## Ba6Ni5O15 (space group R32)
PBEsol+U results
remark: signs depend on the cell's orientation
piezoelectric strain tensor component d11: 2.4 pC/N
piezoelectric strain tensor component d14: 1.3 pC/N

## chalcopyrite BeGeP2
DFT-r2SCAN results
remark: signs depend on the cell's orientation
piezoelectric strain tensor component d14: -1.7 pC/N
piezoelectric strain tensor component d36: -1.5 pC/N